First-principles data

We ran hybrid DFT (HSE06) on a neutral Ni monovacancy (4-fold site) in Ni5CuTe8 [I-4m2, tetragonal] (28-atom cell) and found that its density of electronic states g(E) within roughly 0.4 eV on either side of the Fermi level is 0.473 states/eV per atom.
We ran DFT-PBEsol on uranium(IV) oxysulfide [P4/nmm, tetragonal] and found that its lattice parameter along the a axis is 3.740 Å, its unit-cell parameter c is 6.620 Å, its calculated density is 10.26 g/cm³, its average nearest-neighbor distance is 2.486 Å and its smallest interatomic separation is 2.301 Å. In experiments on UOS (P4/nmm), a = 3.84, c = 6.68 Å (PbFCl type) and the density is 9.644 g/cm³ (tetragonal).
We ran DFT-PBEsol on a neutral Ga interstitial in GaBPSb [P3m1] (36-atom cell, from the pure elements) and found that its energy of formation is 3.22 eV.
When the (100) face of SnAlS2 [I4/mcm, tetragonal] (11.7 Å film) is calculated with DFT-PBEsol (remark: doubtful), the density of electronic states g(E) within roughly 0.2 eV on either side of the Fermi level is 0.258 states/eV per atom.